First-principles data

A neutral Cd interstitial in wurtzite CdS (P63mc) (36-atom cell, Cd-rich) was studied in DFT-PBEsol, where its defect formation energy equals 2.27 eV.
Within DFT-PBE, a neutral H interstitial in Nb (32 atoms/cell) (remark: doubtful) is found to have a density of states within about 0.4 eV of the Fermi level of 1.318 states/eV per atom.
Within PET-OMat-S (machine-learned potential), a neutral Ag vacancy defect in Mg₂AgCuSb₂ (#160) (24-atom simulation cell, with respect to the elemental phases) is found to have a defect formation energy of 0.06 eV.
The (010) surface plane of WMo (#65) (t_film = 6.7 Å) was studied in RPBE, where its density of states within about 0.2 eV of the Fermi level equals 0.884 states/eV per atom.
A neutral Ga vacancy in InGaBP3 (P3m1) (24-atom cell, from the pure elements) was studied in DFT-PBEsol (remark: doubtful), where its defect formation energy equals 2.73 eV.
The (100) surface plane of ThRu₂Ge₂ (#139) (t_film = 6.4 Å) was studied in DFT-r2SCAN, where its work function equals 4.13 eV.
WMo₄ (#69) was studied in DFT-PBEsol, where its lattice constant a equals 3.139 Å, its lattice constant b equals 4.439 Å, its lattice constant c equals 22.17 Å, its density equals 12.21 g/cm³, its mean distance to the nearest neighbour equals 2.712 Å and its shortest distance between two atoms equals 2.709 Å.
Within DFT-PBEsol, CdMnSe₂ (#8) is found to have a largest spin moment on one atom of 4.021 μB.
TiNbSi₄ (#38) was studied in PBE+D2, where its calculated band gap equals 0.00 eV.
Within PBE+D3(BJ), a neutral Se vacancy defect (site 2 of 3) in Ga₄TeSe₃ (#156) (32 atoms/cell) is found to have a mean outward shift of the defect site's first shell of neighbours of -0.181 Å and a largest shift of a host atom of 0.182 Å.
Within PET-OMat-S+D3(BJ) (machine-learned potential), In₃GaSeS₃ (#6) is found to have a shear modulus (Hill average) of 16.40 GPa, a Young's modulus (Hill average) of 41.60 GPa, a highest zone-centre vibration of the computed cell of 309.4 cm⁻¹ and an energy of mixing from In3GaSe4 and In3GaS4 in the Pm structure of 3.878 meV/atom.
A sheet of ZrSSe was studied in DFT-PBEsol, where its lattice constant a equals 3.688 Å, its mean distance to the nearest neighbour equals 2.590 Å, its height between the outermost atoms equals 3.024 Å and its mean distance from Se to its 3 nearest neighbours equals 2.684 Å.
Within DFT-PBEsol, an As-for-Ge substitution (site 1 of 2) in Ti₂GeSi₃ (#3) (1 out of 6) is found to have a density of states within about 0.4 eV of the Fermi level of 0.338 states/eV per atom.
A S-for-P substitution (8-fold site) in Sr₃P₄ (#9) (1 out of 16) was studied in DFT-PBEsol (remark: doubtful), where its substitution energy equals -0.13 eV.
LuSbO₃ (#148) was studied in DFT-PBE, where its volume equals 15.4 Å³ per atom.
Al₄N₃P (#38) was studied in DFT-r2SCAN, where its density of states within about 0.4 eV of the Fermi level equals 0.046 states/eV per atom.